With rev-vdW-DF2, we obtain for V$_{2}$WNbS$_{5}$Te$_{3}$ in Pm a DOS within ~0.4 eV of E$_{F}$ of 0.635 states/eV per atom, a spin polarization near E$_{F}$ of -6.44 %, a highest spin magnetic moment among all atomic sites of 0.761 Bohr magnetons and an enthalpy of mixing ΔH$_{mix}$ from the Pm end members W$_{2}$V$_{2}$S$_{5}$Te$_{3}$ and Nb$_{2}$V$_{2}$S$_{5}$Te$_{3}$ of 4.039 meV per atom.

Calculations on a film, in (101) orientation, of SnRh$_{2}$Y$_{3}$ (roughly 10 angstroms thick, using the ordered phase's crystallographic axes, outermost rhodium atoms replaced by cobalt) with HSE06 hybrid DFT yield a DOS within ~0.2 eV of E$_{F}$ of 0.372 states/eV per atom.

Calculations on a V$_\text{Sn}^{×}$ center in SnAg$_{7}$ in Fm$\bar{3}$m (32-site supercell, μ_Sn at the Sn-rich limit) with r2SCAN+rVV10+SOC yield a formation energy of 1.21 eV.

Calculations on an Ir$_\text{V}^{×}$ center in Ir$_{2}$MnV in P4/mmm (supercell size: 32 atoms, reference: pure elements) with r2SCAN meta-GGA (remark: doubtful) yield a formation energy of 1.55 eV.

Calculations on AgPtZr$_{4}$(101) in P4/mmm (9.5 Å thick) with HSE06 hybrid DFT yield a DOS within ~0.2 eV of E$_{F}$ of 0.636 states/eV per atom.

With GGA-PBEsol, we obtain for Co$_{4}$MoNb in P$\bar{3}$m1 (remark: doubtful) a net magnetic moment μ of 0.08 μB/atom.

With r2SCAN meta-GGA, we obtain for a V$_\text{C}^{×}$ center (next to 2 Nb) in Nb$_{2}$Y$_{2}$C$_{3}$ in P$\bar{1}$ (supercell size: 35 atoms, reference: pure elements) a formation energy of 1.94 eV.

With r2SCAN meta-GGA, we obtain for a V$_\text{O}^{×}$ center (site 6 of 6) in GaAl$_{3}$Mg$_{2}$O$_{8}$ in Cm (simulation box of 56 atoms) a calculated largest E$_{g}$ near the Fermi energy of 2.947 eV and a calculated energy separation between the highest filled and lowest empty states of 2.947 eV.

Calculations on a Li$_\text{Mg}$ center in MgAs$_{2}$ in I4$_{1}$22 (1/16 substitution) with vdW-DF yield a calculated largest E$_{g}$ near the Fermi energy of 1.138 eV and a calculated energy separation between the highest filled and lowest empty states of 0.000 eV.

With rMS-RPBEl, we obtain for Ge substituting for B in InAl2BP4 in Amm2 (1 in 4) a calculated largest E$_{g}$ near the Fermi energy of 0.371 eV and a calculated energy separation between the highest filled and lowest empty states of 0.000 eV.

Calculations on In$_{3}$Se$_{2}$S$_{2}$ in P$\bar{1}$ with PET-OMat-S (machine-learned potential) yield a mean atomic volume of 24.9 A^3/atom.

With r2SCAN meta-GGA, we obtain for a Te$_\text{Cu}$ center in 2H-AlCuO$_{2}$ in P6$_{3}$/mmc (1/8 substitution) (remark: doubtful) a total magnetization of the cell of 0.127 Bohr magnetons and a highest spin magnetic moment among all atomic sites of 0.025 Bohr magnetons.

With r2SCAN meta-GGA, we obtain for a V$_\text{Nb}^{×}$ center (next to 12 Nb and 2 Ru) in RuNb$_{4}$ in P$\bar{1}$ (simulation box of 35 atoms) a DOS within ~0.4 eV of E$_{F}$ of 0.813 states/eV per atom.

With GGA-PBEsol, we obtain for Zr3Ti3NiSb2 in P31m a DOS within ~0.4 eV of E$_{F}$ of 0.992 states/eV per atom.

With r2SCAN meta-GGA, we obtain for YLaLi$_{2}$Te$_{4}$ in P2/m a unit-cell parameter a of 7.550 Å, a b-axis lattice constant of 4.456 Å and a length of lattice vector c of 7.726 Å.

Calculations on Ni$_{2}$RuWSi$_{5}$ in C2 with SevenNet-l3i5 (machine-learned potential) (remark: doubtful: it relaxed to a cell whose proportions differ from the given one's by over 8%) yield a mean atomic volume of 14.3 A^3/atom.